First-principles data

With vdW-DF-C09, we obtain for NaAg<sub>4</sub>Sb<sub>2</sub> (R-3m, rhombohedral) a density of states within about 0.2 eV of the Fermi level of 0.302 states/eV per atom.